DFT results

rhombohedral alumina (Al2O3) (space group R-3c), corundum lattice, sheared along [1-100] on the (11-20) plane, remaining stresses kept at zero; r²SCAN (remark: past the first instability in r2SCAN); d(Al–O) of the most stretched bond at shear strain γ = 17.5% 2.287 Å; d(Al–O) of the most stretched bond at shear strain γ = 19.2% 2.373 Å; d(Al–O) of the most stretched bond at shear strain γ = 21% 2.469 Å